* gas-phase reaction SiBr2Cl2 → SiBr2Cl + Cl: ωB97M(2)//PBE0-D3(BJ) (remark: not checked against measurements) molar reaction enthalpy at 298 K 446.9 kJ/mol
* gas-phase protolysis Pt(MeCp)(CH3)3 + HI → Pt(MeCp)(CH3)2I + CH4: PBE0-D3(BJ)//ωB97X-D3(BJ) (remark: the same calculation in ωB97M-V missed its lab check on transition metals' reaction enthalpies) ΔH of reaction at 298 K -122.0 kJ/mol
* gas-phase reaction CH3CH2SH + SiCl(OSiH3)3 → HCl + Si(OSiH3)3(SCH2CH3), second reactant: a molecular model of a chloride; surface modeled: silica: PW6B95-D3(BJ)//ωB97X-D3(BJ) (remark: not checked against measurements) ΔH of reaction at 298 K 36.6 kJ/mol
* gas-phase reaction AsH2(iPr) → AsH + C3H8: PBE0-D3(BJ) (remark: not checked against measurements) enthalpy change of the reaction at 298 K 127.9 kJ/mol, molar reaction entropy Δ_rS_m at 298 K and 1 bar 140 J/(mol K)
* the gas-phase abstraction Pt(MeCp)(CH3)3 + Cl → Pt(MeCp)(CH2)(CH3)2 + HCl: r2SCAN-D4//ωB97X-D3(BJ) (remark: the same calculation in ωB97M-V missed its lab check on transition metals' reaction enthalpies) ΔH of reaction at 298 K -33.4 kJ/mol
* the gas-phase reaction Al(CH3)ClI → AlCl + CH3I: ωB97M-V//PBE0-D3(BJ) (remark: not checked against measurements) molar reaction enthalpy at 298 K 250.6 kJ/mol
* gas-phase reaction Ru(C2H5)Cp(CO) + Si(OH)2(OSiH3)2 → RuH(OSi(OH)(OSiH3)2)(C2H5)Cp(CO), second reactant: a molecular model of a geminal silanol; surface modeled: silica: PBE0-D3(BJ)//ωB97X-D3(BJ) (remark: not checked against measurements; a species has a lower, rearranged form) ΔH of reaction at 298 K 23.6 kJ/mol
* the gas-phase silylation Si(CH3)3(N(CH3)2) + Si2H6 → CH3N(CH3)Si(CH3)2SiH3 + SiH3CH3: CCSD(T)//ωB97X-D3(BJ) (remark: not checked against measurements) ΔH of reaction at 298 K 10.3 kJ/mol